Calculated properties

CuAuF4 (C2/m); HSE06+D3(BJ); theoretical E<sub>g</sub>: 2.54 eV
orthorhombic ordered Mo<sub>0.5</sub>W<sub>0.5</sub>Si<sub>2</sub> (Cmmm), same cell size and shape as MoWGe<sub>4</sub>; DFT (LDA); theoretical E<sub>g</sub>: 0.00 eV